Crystal	System	Functional	Remark	Result
alpha-cristobalite SiO2 (101) surface carrying 4.9 × 10¹⁴ single silanols/cm²	band of the O-H stretch of weakly hydrogen-bonded OH bonded to Si (2 modes per cell) at the reacting site before the step O-Ru(C5H5)* + HCOOH → O-Ru(O2CH)* + CpH (earlier: RuCp2 binds at O-H and loses Cp as CpH), 1.6 nm² cell	rev-vdW-DF2	not checked against measurements	out-of-plane IR intensity per cell 15 km/mol
interstitial H near the interfaces of the ZrO2/SiO2 stack on Si(001)	0.7 Å into the amorphous SiO2 from interface 2, the first interface of SiO2 with ZrO2, bonded to 1 O at charge +1, bonded to 2 Zr at charge -1, Fermi level at the VBM of Si, against H2 molecules	r2SCAN meta-GGA	one site in one model; not checked against measurements	formation energy (q = +1) 0.04 eV